Calculated properties

rhombohedral Ti4VN5 (space group R-3m), +0.75% (11-20) biaxial strain / GFN1-xTB (tight binding) / E(ε) − E(0) 1.137 meV per atom / mean biaxial stress (tension positive) 2.495 GPa
trigonal InAl2AsSb2 (space group P3m1) / PET-OMAD-S (machine-learned potential) / isotropic shear modulus μ (Hill approximation) 25.13 GPa / Young's modulus (Voigt–Reuss–Hill average) 64.59 GPa / c11 84.46 GPa / c12 32.56 GPa / c13 28.85 GPa / c33 102.0 GPa